First-principles data

TASK run on interstitial H near the interface of SiO2 on relaxed Si0.25Ge0.75(001), depth of 1.2 Å in amorphous SiO₂ from interface 2, 1 Ge neighbor(s) in charge state +1, 1 Si neighbor(s) in charge state -1 (remark: one site in one model; a metastable level in HSE06; its rebonding leaves an atom further out short of a bond; its depth differs with its charge; the same calculation in HSE06 missed its lab check) finished: transition level above valence band of Si0.25Ge0.75 (0/-1) = 0.03 eV